DFT results

We ran HSE06 ΔSCF on r²SCAN+rVV10 geometries on an F atom (bonded to W, and to Al of the surface; F-W 2.09 Å, F-surface Al 1.80 Å) of intact adsorbed WF6 on bare (0001) surface of α-Al₂O₃ (coverage 0.73 per nm²) (remark: not checked against measurements; partly dissociated, with a bond stretched by over 18%; at best metastable, as a reacted form is lower; a bond of the surface opens) and found that its F 1s core-level shift (CLS) from the line of F bound to W in gas-phase WF₆ is -1.81 eV.